monoclinic CdSnIBr₃ (No. 8) was studied in DFT-LDA (remark: doubtful: it includes the strain energy of another functional's geometry), where its CdSnBr₄–CdSnI₄ mixing energy (C2/m endmembers as reference) equals 2.293 meV atom⁻¹.